Within r2SCAN+rVV10, the reaction O-H* + MoF6 → O-MoF5* + HF at a full inhibitor layer of bis(dimethylamino)dimethylsilane (bound by SiMe2(NMe2)2 + H* → SiC4H12N* + C2H7N; 2.1 per nm²), less one molecule per cell, on amorphous SiO2 with 4.1 OH/nm² (cell footprint 1.45 nm²) (remark: one patch of a glass that a learned potential made; the reference layer relaxed to a lower form; the slab has a lower form) is found to have a reacting H···F separation at the transition state of 1.06 Å, a reacting Mo···O separation at the transition state of 2.07 Å, a reacting O···H separation at the transition state of 1.29 Å and a reacting Mo···F separation at the transition state of 2.24 Å.